CsRbAuP [Ama2], (110) surface, 12.2 Å film / PBEsol / surface energy: 0.5 J/m^2
tetragonal CuSn₄ [P4/nbm, #125], (101) facet, 4.3-Å-thick slab / LDA / surface energy: 0.7 J/m^2
ZnHfN2 [I-42d], (110) surface, 8.3 Å film / r2SCAN+D3(BJ)+SOC (remark: doubtful: it includes the strain energy of another functional's geometry) / surface energy: 2.1 J/m^2
B20 PtAl [P213], (001) surface, 9.7 Å film / r2SCAN+rVV10 (remark: doubtful: it includes the strain energy of another functional's geometry) / surface energy: 1.8 J/m^2
tetragonal BaCuGe₃ [I4mm, #107], (100) facet, 4.5-Å-thick slab / PBEsol+SOC (remark: doubtful: it includes the strain energy of another functional's geometry) / surface energy: 0.8 J/m^2
orthorhombic Sr₂Zn₃O₅ [Immm, #71], (010) facet, 8.4-Å-thick slab / r2SCAN+D3(BJ) / surface energy: 1.0 J/m^2
monoclinic CoCrP₂ [P2₁/m, #11], (001) facet, 5.8-Å-thick slab / HSE03 (remark: doubtful: it includes the strain energy of another functional's geometry) / surface energy: 0.9 J/m^2
PdNi2Al3 [P4/mmm], (110) surface, 4.1 Å film / HSE06 (remark: doubtful: it includes the strain energy of another functional's geometry) / surface energy: 1.6 J/m^2
Ag2SiTe3 [Imm2], (010) surface, 12.9 Å film / mBEEF (remark: doubtful: it includes the strain energy of another functional's geometry) / surface energy: 0.1 J/m^2
Fe2Pd8Au [C2/m], (001) surface, 11.8 Å film / HSE12 (remark: doubtful: it includes the strain energy of another functional's geometry) / surface energy: 1.7 J/m^2
rhombohedral Pb₂CdSnTe₄ [R3m, #160], (112̄0) facet, 4.5-Å-thick slab / r2SCAN / surface energy: 0.2 J/m^2
hexagonal Hf₄AuZnN₂ [P6̄m2, #187], (112̄0) facet, 8.0-Å-thick slab / BEEF-vdW (remark: doubtful: it includes the strain energy of another functional's geometry) / surface energy: 1.9 J/m^2
tetragonal Pt₂CuIn [I4/mmm, #139], (100) facet, 4.0-Å-thick slab / PET-OMat-S (machine-learned potential) / surface energy: 1.4 J/m^2
cubic V₄AlSe₈ [F4̄3m, #216], (001) facet, 10.1-Å-thick slab / HSE06 (remark: doubtful: it includes the strain energy of another functional's geometry) / surface energy: -0.1 J/m^2
tetragonal BaMgPt₂Al [I4̄m2, #119], (100) facet, 6.4-Å-thick slab / LDA (remark: doubtful: it includes the strain energy of another functional's geometry) / surface energy: 1.3 J/m^2
Ir2NiO6 [P42/mnm], (001) surface, 9.2 Å film / LDA (remark: doubtful: it includes the strain energy of another functional's geometry) / surface energy: 3.1 J/m^2
monoclinic Pd₈Si₂P [C2/m, #12], (110) facet, 11.6-Å-thick slab / BLYP (remark: doubtful: it includes the strain energy of another functional's geometry) / surface energy: 0.9 J/m^2
Pd2Ge3 [Pnma], (001) surface, 6.3 Å film / PET-OMat-S (machine-learned potential) / surface energy: 0.8 J/m^2
orthorhombic UWC₂ [Pnma, #62], (001) facet, 11.0-Å-thick slab / r2SCAN+D3(BJ) / surface energy: 3.6 J/m^2
triclinic V₂Se₃ [P1̄, #2], (010) facet, 13.2-Å-thick slab / PET-OMat-S (machine-learned potential) (remark: not the ground state) / surface energy: 0.4 J/m^2
orthorhombic AgSbS₂ [Pnma, #62], (100) facet, 6.2-Å-thick slab / HSE06 / surface energy: 0.4 J/m^2
tetragonal Mo₈Ru [I4/mmm, #139], (110) facet, 13.2-Å-thick slab / HSE06 (remark: doubtful: it includes the strain energy of another functional's geometry) / surface energy: 3.3 J/m^2
orthorhombic MoPt₂ [Immm, #71], (100) facet, 6.9-Å-thick slab / vdW-DF3-opt1 (remark: doubtful: it includes the strain energy of another functional's geometry) / surface energy: 2.8 J/m^2
orthorhombic perovskite SrNbO₃, (001) facet, 5.7-Å-thick slab / r2SCAN / surface energy: 1.3 J/m^2